First-principles data

When a surface Hf atom (bonded to 6 O, and to O of the adsorbate; 1.8 Å below the adsorbate-free surface's top heavy atom; one of 2 alike) beside reacted 2,2,6,6-tetramethyl-3,5-heptanedione (enol) (split into C11H19O2 (on Hf) and H (on O)) on hydroxylated m-HfO2(-111) slab with 2.3 singly coordinated and 2.3 bridge-bonded OH groups per nm² of surface (coverage 0.57 per nm²) is calculated with r2SCAN+rVV10 (remark: other products may be lower), the shortest Hf-O bond distance is 2.07 Å, the largest bonded Hf–O distance is 2.29 Å and the Hf–O bond length to the adsorbate is 2.25 Å.